Computed values

Calculations on VCp2 adsorbed on bare Cu(111) (coverage 1.14 per nm², intact) with r2SCAN+rVV10 (remark: this method missed its lab check) yield an adsorption energy (negative if bound) of -0.81 eV. With RPBE//rev-vdW-DF2, we obtain for PH3 on Rh(211) (remark: the same calculation in rev-vdW-DF2 missed its lab check) an adsorption energy (negative if bound) of -1.17 eV. Calculations on P(NMe2)3 adsorbed on hydroxylated α-Al2O3(0001), with 15.3 bridging OH per nm² (not dissociated, surface concentration 0.73E14 cm-2) with r2SCAN+rVV10 (remark: not checked against measurements) yield an adsorption energy (negative if bound) of -0.86 eV. With RPBE-D3//r2SCAN+rVV10, we obtain for HfCl4 on Si0.5Ge0.5(100) with Si–OH and Ge–H on every dimer, arranged on alternate sides of the row (not dissociated, surface concentration 0.82E14 cm-2) (remark: not checked against measurements; one random arrangement of the alloy) an adsorption energy (negative if bound) of -1.00 eV. Calculations on CHCOH on Co(0001) with rev-vdW-DF2 (remark: this method missed its lab check) yield an adsorption energy (negative if bound) of -3.32 eV and a formation energy (against CH4(g), H2O(g) and H2(g)) of 2.18 eV. With rev-vdW-DF2//r2SCAN+rVV10, we obtain for VO(OiPr)3 adsorbed on α-cristobalite SiO2(101) with 4.9 single silanols per nm² (coverage 0.61 per nm², intact) (remark: the same calculation in r2SCAN+rVV10 missed its lab check) an adsorption energy (negative if bound) of -1.24 eV. With RPBE-D3//r2SCAN+rVV10, we obtain for CHF3 adsorbed on a free monolayer of h-BN (coverage 0.74 per nm², intact) (remark: not checked against measurements) an adsorption energy (negative if bound) of -0.15 eV. Calculations on EtI adsorbed on hydroxylated monoclinic ZrO2(-111), with 4.5 bridging OH per nm² (not dissociated, surface concentration 0.75E14 cm-2) with ωB97M-V//r2SCAN+rVV10 (remark: not checked against measurements) yield an adsorption energy (negative if bound) of -0.80 eV. Calculations on SiH2(NHtBu)2 adsorbed on bare TiN(100) (not dissociated, surface concentration 0.56E14 cm-2) with r2SCAN+rVV10 (remark: this method missed its lab check) yield an adsorption energy (negative if bound) of -2.48 eV. With rev-vdW-DF2, we obtain for SiHCl3 on the bare NiAl(110) surface (not dissociated, surface concentration 1.08E14 cm-2) (remark: the same calculation in r2SCAN+rVV10 missed its lab check; at best metastable, as a reacted form is lower in r2SCAN+rVV10) an adsorption energy (negative if bound) of -0.33 eV. Calculations on ZnMe2 adsorbed on bare β-Ga2O3(010) (not dissociated, surface concentration 0.73E14 cm-2) with ωB97M-V//r2SCAN+rVV10 (remark: not checked against measurements; the surface is metastable, as it has a lower form; at best metastable, as a reacted form is lower in r2SCAN+rVV10) yield an adsorption energy (negative if bound) of -2.12 eV. With optB88-vdW//rev-vdW-DF2, we obtain for Al(CH3CH(CH2)CH3)2(CH2CHCH2) adsorbed on Al/Co-terminated CoAl(110) (remark: the same calculation in rev-vdW-DF2 missed its lab check; a bond is so stretched that an adsorbate may be little more than its pieces; the program warned about an electronic state; some starts fell apart, so it may be short-lived) an adsorption energy (negative if bound) of -3.05 eV and a formation energy (against Al(s), CH4(g) and H2(g)) of 5.19 eV. Calculations on In(acac)3 adsorbed on amorphous InGaZnO4 with 6.9 OH per nm² (coverage 0.43 per nm², intact) with HSE06-D3//r2SCAN+rVV10 (remark: not checked against measurements; partly dissociated, with a bond stretched by over 18%; one small patch, and a learned potential made the glass; the surface is metastable, as it has a lower form; a bond of the surface opens) yield an adsorption energy (negative if bound) of -1.98 eV. With r2SCAN+rVV10//rev-vdW-DF2, we obtain for the Al(N(CH3)2)2Cl adsorbate on the aluminum-terminated (110) face of gamma-TiAl (remark: the same calculation in rev-vdW-DF2 missed its lab check; the slab's lower magnetic state isn't used) an adsorption energy (negative if bound) of -3.04 eV and a formation energy (against Al(s), CH4(g), NH3(g), HCl(g) and H2(g)) of -0.40 eV. Calculations on Hf(OMe)4 adsorbed on amorphous HfO2 with 6.7 OH per nm² (not dissociated, surface concentration 0.84E14 cm-2) with HSE06-D3//r2SCAN+rVV10 (remark: not checked against measurements; one small patch, and a learned potential made the glass; counts from the monomer, though the vapour can be largely dimers) yield an adsorption energy (negative if bound) of -3.30 eV. Calculations on atomic Cl adsorbed on hydroxylated tetragonal SrTiO3(001), SrO-ended, with 3.3 OH that bridge two Sr and 3.3 lattice OH per nm² (coverage 0.83 per nm²) with RPBE-D3//r2SCAN+rVV10 (remark: not checked against measurements; the real surface's reconstruction is left out; the surface is metastable, as it has a lower form; a bond of the surface opens) yield an adsorption energy (negative if bound) of -1.70 eV and an adsorption energy (against half a free Cl2 molecule) of -0.41 eV. With HSE06-D3//r2SCAN+rVV10, we obtain for SiH2Cl2 on the fully Si–OH terminated 4H-SiC(0001) surface (not dissociated, surface concentration 1.02E14 cm-2) (remark: not checked against measurements; an idealized termination) an adsorption energy (negative if bound) of -0.38 eV. With r2SCAN+rVV10//rev-vdW-DF2, we obtain for SiF3N(CH3)2 adsorbed on Si-terminated C54-TiSi2(111) (remark: the same calculation in rev-vdW-DF2 missed its lab check) an adsorption energy (negative if bound) of -0.54 eV and a formation energy (against CH4(g), NH3(g), SiH4(g), HF(g) and H2(g)) of -3.20 eV. With RPBE//rev-vdW-DF2, we obtain for SiCl(CH3)3 on Mo(110) (remark: the same calculation in rev-vdW-DF2 missed its lab check) an adsorption energy (negative if bound) of 0.20 eV and a formation energy (against CH4(g), SiH4(g), HCl(g) and H2(g)) of 0.28 eV. Calculations on Ru(C2H5)Cp(CO)2 adsorbed on Ru(0001) precovered with 3.8 NH per nm² (supercell area of 1.59 nm²) with optB88-vdW//rev-vdW-DF2 (remark: the same calculation in rev-vdW-DF2 missed its lab check on clean surfaces) yield an adsorption energy (negative if bound) of -2.25 eV and a change in adsorption energy from the clean surface (positive if weaker) of 0.40 eV. With rev-vdW-DF2, we obtain for O2 on CH2CHCH2/Ir(111) at a precoverage of 1.9 CH2CHCH2/nm² (supercell area of 1.03 nm²) (remark: this method missed its lab check on clean surfaces) an adsorption energy (negative if bound) of -1.75 eV and a change in adsorption energy from the clean surface (positive if weaker) of -0.16 eV. With r2SCAN+rVV10, we obtain for W(CO)6 adsorbed on bare MgO(100) (coverage 0.71 per nm², intact) (remark: not checked against measurements) an adsorption energy (negative if bound) of -0.62 eV. Calculations on MeNH2 adsorbed on Si(111), with one H on each top Si atom (coverage 0.87 per nm², intact) with RPA@PBEsol//r2SCAN+rVV10 (remark: not checked against measurements) yield an adsorption energy (negative if bound) of -0.13 eV. With vdW-DF2, we obtain for AlMe3 adsorbed on bare Al(111) (coverage 0.91 per nm², intact) (remark: the same calculation in r2SCAN+rVV10 missed its lab check; counts from the monomer, though the vapour can be largely dimers) an adsorption energy (negative if bound) of -0.46 eV. Calculations on HCOOH adsorbed on the hydroxylated anatase TiO2 (001) surface (4.7 terminal OH nm⁻²) (not dissociated, surface concentration 0.78E14 cm-2) with RPBE-D3//r2SCAN+rVV10 (remark: not checked against measurements; the real surface's reconstruction is left out) yield an adsorption energy (negative if bound) of -0.69 eV. Calculations on CH3* on Al/Sc-terminated Al3Sc(111) with RPBE//rev-vdW-DF2 (remark: the same calculation in rev-vdW-DF2 missed its lab check) yield an adsorption energy (negative if bound) of -1.66 eV and a formation energy (against CH4(g) and H2(g)) of 0.72 eV. With RPBE, we obtain for NH2 on the bare RuAl(110) surface (not dissociated, surface concentration 1.00E14 cm-2) (remark: the same calculation in r2SCAN+rVV10 missed its lab check) an adsorption energy (negative if bound) of -2.63 eV. Calculations on Br2 adsorbate on a substrate-free MoS2 monolayer (not dissociated, surface concentration 0.72E14 cm-2) with rev-vdW-DF2//r2SCAN+rVV10 (remark: not checked against measurements) yield an adsorption energy (negative if bound) of -0.38 eV. Calculations on atomic O adsorbed on hydroxylated bixbyite In2O3(111), with 3.4 bridging OH per nm² (at an adsorbate coverage of 0.56 per square nanometre) with ωB97M-V//r2SCAN+rVV10 (remark: not checked against measurements; a bond of the surface opens) yield an adsorption energy (negative if bound) of -2.09 eV and an adsorption energy (against half a free O2 molecule) of 0.58 eV. With vdW-DF2, we obtain for MoF6 adsorbed on W(110), with half a layer of O in threefold hollows (2×1) (coverage 0.88 per nm², intact) (remark: not checked against measurements; at best metastable, as a reacted form is lower in r2SCAN+rVV10) an adsorption energy (negative if bound) of -1.56 eV. Calculations on atomic H adsorbed on AlN(10-10), with one NH2 on each top Al and one H on each top N (at an adsorbate coverage of 1.08 per square nanometre) with RPBE-D3//r2SCAN+rVV10 (remark: not checked against measurements; a self-trapped state could be lower) yield an adsorption energy (negative if bound) of -0.60 eV and an adsorption energy (against half a free H2 molecule) of 1.68 eV. Calculations on SiMe3(NMe2) adsorbed on Ge(100)-(2×1), with one H on each dimer atom (not dissociated, surface concentration 0.78E14 cm-2) with HSE06-D3//r2SCAN+rVV10 (remark: not checked against measurements) yield an adsorption energy (negative if bound) of -0.59 eV.